Computed values

pyridine adsorbed on bare cubic TaN(100), distorted (molecular adsorption, coverage 0.65 nm⁻²) was studied in vdW-DF2 (remark: the thin slab distorts; the surface is metastable, as it has a lower form), where its minimum N-Ta distance between adsorbate N and surface Ta equals 2.21 Å. Within harmonic transition-state theory on optB88-vdW//rev-vdW-DF2, the dissociation of adsorbed CH₃CH₂I into adsorbed CH₂CH₂I and H on CH₂CHCH₂-precovered Mo(110) (2.7 CH₂CHCH₂ per nm²) (in-plane cell area 1.12 nm²) (remark: the same calculation in rev-vdW-DF2 missed its lab check on clean surfaces' barriers; the barrier may be too high, as the path starts above the reactants' lowest state; any barrier to entering the layer is left out; the saddle is mainly another motion than the bond's breaking; further bonds break past the saddle) is found to have a decadic logarithm of the reactive sticking coefficient at 300 °C in the absence of blocking by the layer of 0.0. the reaction Ni(CO)4* → Ni(CO)3* + CO* on Al/Ni-terminated NiAl(110) precovered with 6.4 CO per nm² (in-plane cell area 0.94 nm²) was studied in harmonic transition-state theory on optB88-vdW//rev-vdW-DF2 (remark: the same calculation in rev-vdW-DF2 missed its lab check on clean surfaces' barriers; may be too fast, as any rise to the separated fragments isn't counted), where its log10(k1/s⁻¹), forward step, T = 200 °C equals 5.9, its log10(k1/s⁻¹), forward step, T = 300 °C equals 6.7 and its log10(k1/s⁻¹), forward step, T = 400 °C equals 7.3. Within LC-ωPBE-D3(BJ)/SMD//B3LYP-D4, the Si–N bond-breaking reaction between OH⁻ and a cluster mimicking silicon nitride (Si(OH)₃-NH₂) under aqueous conditions (1 further explicit water, etchant at 1 mol/L, associative path) (remark: this method missed its lab check; the change with temperature is unreliable; with so few waters the separated reactants lie too high, so the etchant seems too reactive; ωB97M-V's Si-N barriers are far below those from measured etch rates) is found to have a log10 of the per-bond transition state theory rate in s⁻¹ at 80 °C in 1 M etchant of 5.4. A freestanding 3.1 nm (111) film of copper (Cu) [Fm3̄m] (15-atomic-layer-thick film) was studied in RPBE on rescaled r2SCAN geometries, where its density of states at the Fermi level equals 0.316 states/(eV atom). Within r2SCAN, the Sc vacancy on Al/Sc-terminated L12 Al3Sc(100) (ideal cut, lowest-energy termination) (remark: not checked against measurements; uses lower magnetic states in which it wasn't relaxed) is found to have an effective formation energy (stoichiometric bulk reference, 300 °C) of 0.56 eV. Ca on Hf's site next to N on O's site in monoclinic HfO2 [P21/c] (charge +2, at a 3-fold site of O, C1 symmetry, local vibrational mode: the highest of 2) was studied in r2SCAN (remark: its lab check passed, but had no case like this), where its isotopic shift in harmonic frequency on replacing the defect's ¹⁴N with ¹⁵N equals -20.9 cm⁻¹ and its Δω_harm (¹⁶O → ¹⁸O at an O site 1.35 Å from the defect N) equals -16.2 cm⁻¹. the surface reaction SiCl₂F(a) → SiCl₂(a) + F(a) on the Si termination of hexagonal MoSi₂(101̄1) was studied in harmonic transition-state theory on RPBE//rev-vdW-DF2, where its log10(k1/s⁻¹), forward step, T = 200 °C equals 11.5, its log10(k1/s⁻¹), forward step, T = 300 °C equals 11.7, its log10(k1/s⁻¹), forward step, T = 400 °C equals 11.8 and its lg(k_rev/s⁻¹) at 300 °C, site-normalised, unit coverages equals 9.4. substitutional As at a top-layer Si site of the Si-terminated CoSi₂(111) surface was studied in BEEF-vdW on rescaled rev-vdW-DF2 geometries (remark: the same calculation in rev-vdW-DF2 missed its lab check on pure metals; the thin clean slab is slightly more stable with its upper planes slid), where its substitution energy of As for Si (As referenced to gas-phase AsH₃ minus 3/2 H₂, Si to solid Si) equals -1.28 eV and its segregation energy relative to the equivalent site 6.1 Å below the surface (negative if this site is favored) equals -1.39 eV. Within rev-vdW-DF2, the band of the umbrella of CH3 bonded to C (one mode per cell) at the reacting site after the step O-H* + Si(nPr)(OMe)3 → O-Si(nPr)(OMe)2* + MeOH on a-SiO₂ terminated by OH at an areal density of 4.1 nm⁻² (in-plane cell area of 1.5 nm²) (remark: such values missed their lab check in r2SCAN+rVV10; one small patch, and a learned potential made the glass; the product may have lower forms) is found to have a ν̃_harm of 1362 cm⁻¹. An O atom (bonded to 3 In and 1 Zn; 3.51 Å from the defect) at an O vacancy (charge 0; the missing O was bonded to 2 In and 1 Zn; nearest metals In at 1.8 Å, In at 1.8 Å, Zn at 2.9 Å, Zn at 3.4 Å and Ga at 3.6 Å) in glassy InGaZnO₄ was studied in r2SCAN (remark: not checked against measurements; a learned potential made the glass; with the core hole its sign may differ), where its O 1s BE shift (initial state only) vs. mean O BE of the defect-free film equals -0.21 eV and its ΔEB(O 1s, initial state) with respect to the same site in the defect-free cell equals 0.01 eV. Within scalar-relativistic LDA, an isolated neutral K–Nb atom pair (collision treated classically, repulsive wall only, lowest state found, as a function of relative translational energy) (remark: not checked against measurements) is found to have a MTCS at 100 eV of 4.09 Å², a MTCS at 300 eV of 2.47 Å², a MTCS at 1000 eV of 1.27 Å² and a MTCS at 3000 eV of 0.612 Å². Within transition-state theory on r2SCAN+rVV10, the reaction O-H* + Ru(tmm)(CO)3 → O-Ru(CO)3(tmm·H)* (Ru(tmm)(CO)3 = tricarbonyl(trimethylenemethane)ruthenium) at a full inhibitor layer of (dimethylamino)trimethylsilane (bound by SiMe3(NMe2) + H* → SiC3H9* + C2H7N; 3.9 per nm²) on a-Ta₂O₅ with an OH site density of 4.7 sites/nm² (1.27 nm² surface unit cell, gas-phase pressure of 10 Pa) (remark: not checked against measurements; a structure isn't fully relaxed; from a constrained structure, not a true saddle; one patch of a glass that a learned potential made; the final products' energy is unknown; the slab has a lower form; with estimated vibrations) is found to have a log10 of the net rate per site in s⁻¹ at 150 °C, ignoring competing reactions of -67.7, a log10 of the net rate per site in s⁻¹ at 250 °C, ignoring competing reactions of -54.9 and a log10 of the net rate per site in s⁻¹ at 350 °C, ignoring competing reactions of -46.2. Within HSE06 on r2SCAN geometries, an In atom (bonded to 5 O; to 6 O without the defect; 3.60 Å from the defect) at an O vacancy holding one H (charge -1; as H on metal; the missing O was bonded to 1 In, 1 Ga and 2 Zn; nearest metals Zn at 1.9 Å, Ga at 1.9 Å, Zn at 2.4 Å, In at 3.2 Å and Ga at 3.4 Å) in a-InGaZnO (In:Ga:Zn = 3:1:2) (remark: such values missed their lab check, which had only other elements; a learned potential made the glass; it may ionize in a larger cell; metals trap two of the electrons, and in HSE06 such forms are almost never as stable as charge +1) is found to have a ¹¹⁵In quadrupolar coupling constant C_Q of 320 MHz. the reaction of Si(NH₂)₂(OH)-N(SiH₃)₂ (SiN cluster model) with liquid water to break the Si-N bond (in neat water with 3 additional explicit waters, associative route) was studied in PBE0-D3(BJ)/SMD//B3LYP-D4 (remark: this method missed its lab check), where its ΔG of the reactant complex vs. separated reactants (25 °C) equals 4.2 kJ mol⁻¹, its free energy of TS1 with respect to the isolated reactants at 25 °C (Si–O formation with 2 H transfers) equals 54.3 kJ mol⁻¹, its Gibbs energy of the addition intermediate at 25 °C measured from the isolated reactants equals 4.0 kJ mol⁻¹, its G_rel of the second TS (Si–N bond rupture with 2 H transfers, 25 °C, isolated reactants = 0) equals 52.9 kJ mol⁻¹ and its Gibbs free energy of the product complex relative to the separated reactants at 25 °C equals -40.3 kJ mol⁻¹. the gas-phase dissociation CoCl(CO)3 → Co(CO)3 + Cl was studied in r2SCAN-D4//ωB97X-D3(BJ) (remark: not checked against measurements; a ground state's spin is unsure), where its dissociation energy at 0 K equals 3.37 eV. Within r2SCAN+rVV10 with HSE06 band edges, interstitial Ta in gamma-InSe [R3m] (with the pure elements as reservoirs) (remark: a lower state may be missing; not checked against measurements) is found to have a ΔHf (EF = E_VBM + Eg/2) of 2.88 eV and a q minimizing the formation energy E_f(q) at EF = Eg/2 above the VBM of 2 e. The (3 1̄ 1) face of ruthenium monoaluminide (RuAl) [Pm3̄m] (unreconstructed, vicinal to Al-ended (100), second lowest-energy edge termination in PBEsol at midway chemical potentials, whose least coordinated atom is Al with 4 neighbours, with 1 more Al atom per period than the crystal and its terraces would have) was studied in r2SCAN+rVV10 on rescaled PBEsol geometries (remark: not checked against measurements), where its surface energy (chemical potentials midway between the pure elements' limits) equals 2.52 J/m². Within optB88-vdW//rev-vdW-DF2, CF₂C(O)CC(CF₃)O(a) → CF₃C(O)CC(CF)O(a) + F(a) on the Al-terminated (001) face of θ-CuAl₂ (remark: the same calculation in rev-vdW-DF2 missed its lab check; the surface itself rearranges) is found to have a reaction barrier measured from the adsorbed reactant of 0.32 eV. Within ωB97M-V//ωB97X-D3(BJ), the gas-phase dissociation VO(OMe)3⁺ → VO(OMe)2 + OCH3⁺ (rearranged) (remark: not checked against measurements) is found to have a reaction energy for dissociation at 0 K of 1.07 eV. Within r2SCAN+rVV10, polar o-Hf₀.₅Zr₀.₅O₂ co-doped with cation-site Nb (12.5%) and anion-site N (6.25%) (unstressed, a single quasi-random Hf₁₄Zr₁₄Nb₄O₆₀N₄ supercell, uniform P reversal in which polar and spacer layers trade places) is found to have an average relative displacement of anions and cations on polarization reversal of 0.577 Å and an effective charge per anion over the polarization reversal path of -2.03 e. In,Nb-codoped polar orthorhombic ZrO₂ (Pca2₁) with 6.25% In and 6.25% Nb on the cation sites (zero stress, one Zr₂₈In₂Nb₂O₆₄ special quasirandom structure (SQS)) was studied in r2SCAN, where its one third of the trace of the static dielectric tensor at fixed strain equals 26.5, its εaa(0) at fixed strain, a being the long axis equals 22.1, its static relative permittivity εr along the b axis at constant strain equals 28.8 and its static dielectric constant along the polar c axis at fixed strain equals 28.6. S_Si-Hᵢ in elemental silicon-I (spin magnetic moments of 0 and 1 μB in charge states +1 and 0, respectively) was studied in HSE06 (remark: depends on the cell's size; from an extrapolated curve; such barriers missed their lab check, and real ones can be far lower), where its classical barrier for electron capture at charge state +1 (configuration-coordinate diagram) equals 0.00 eV. the gas-phase reaction e + GaCl(NH₃) → Ga(NH₃) + Cl⁺ + 2e was studied in PBE0-D3(BJ)//ωB97X-D3(BJ) (remark: not checked against measurements), where its thermochemical reaction threshold ΔE(0 K) equals 17.71 eV.